First-principles data

We ran r2SCAN on HSE06 geometries on a Nb atom occupying a Zr lattice site adjacent to an Y atom occupying a Zr lattice site in m-ZrO₂ (charge -1, spin 1/2, about C1 symmetry, nucleus: Zr with 7 O at 2.05 to 2.28 Å, 3.42 Å from the atom with the most spin) (remark: not checked against measurements) and found that its quadrupole coupling eQVzz/h of ⁹¹Zr is -23.0 MHz.